DFT results

[PET-OMat-S+D3(BJ) (machine-learned potential)] ordered Sn₀.₂₅Ge₀.₇₅S₂ [I4̄2m]: isotropic shear modulus μ (Hill approximation) = 17.04 GPa, Hill Young's modulus EH = 43.98 GPa, max. Γ phonon freq. (computed cell) = 438.9 1/cm, mixing energy relative to GeS₂ and SnS₂ in the P42/nmc structure = 5.889 meV per atom, Hill-averaged Poisson ratio = 0.291
[MACE-MPA-0 (machine-learned potential)] Fe₂SbAsS₂ [Pc]: isotropic shear modulus μ (Hill approximation) = 89.45 GPa, Hill Young's modulus EH = 218.0 GPa, Hill-averaged Poisson ratio = 0.218, speed of sound (longitudinal, polycrystalline) = 6.105 km/s, speed of sound (shear waves, polycrystal) = 3.665 km/s, θD from the mean sound velocity = 484.3 K
[MACE-MPA-0 (machine-learned potential)] Ti₃CN₂ [Immm]: isotropic shear modulus μ (Hill approximation) = 206.1 GPa, Hill Young's modulus EH = 498.1 GPa
[GGA-PBE] ordered ZnGeAs₁.₅P₀.₅ [C2]: isotropic shear modulus μ (Hill approximation) = 40.05 GPa, Hill Young's modulus EH = 99.13 GPa, max. Γ phonon freq. (computed cell) = 337.9 1/cm, mixing energy relative to ZnGeP₂ and ZnGeAs₂ in the I4̄2d structure = 3.430 meV per atom, Hill-averaged Poisson ratio = 0.238, speed of sound (longitudinal, polycrystalline) = 4.889 km/s